First-principles data

| compound | symmetry | theory | remark | energy relative to the composition-weighted average of RhNiMg2 and RhNiIn2 in their P4/mmm forms [meV per atom] |
|---|---|---|---|---|
| InMgNiRh | Pmmm, No. 47 | r²SCAN+rVV10 | doubtful: the cell and its end members may not have kept one structure | -83.83 |